Q: What does GGA-PBEsol give for cubic Mg4TeO7 in F-43m ((001) in-plane biaxial strain of -1.2%)?
A: The volume is 13.2 Å³ per atom.

Q: What does r²SCAN give for GeSi7 in Amm2?
A: The volume is 20.4 Å³ per atom.

Q: What does GGA-PBEsol give for hexagonal GaAs in P6_3/mmc?
A: The bulk modulus is 83 GPa.
As measured, GaAs (cubic, F-43m) has a bulk modulus of 75 GPa.

Q: What does LDA give for rhombohedral SnHgS2 in R3m?
A: The mean electron mass is 0.22 electron masses.